Task: estimate the PBEsol ΔSCF on HSE06 geometries result for the mean line of the regular As atoms inside the In0.5Al0.5As in a stack of pseudomorphic In<sub>0.5</sub>Al<sub>0.5</sub>As/In<sub>0.5</sub>Ga<sub>0.5</sub>As(001) (remark: one small model of the interface; the alloy is an ordered stand-in; includes this model's interface dipole).
Answer: As 3d binding energy relative to gas-phase AsH<sub>3</sub> (solid referenced to the In<sub>0.5</sub>Ga<sub>0.5</sub>As valence band maximum, gas to the vacuum level) -8.09 eV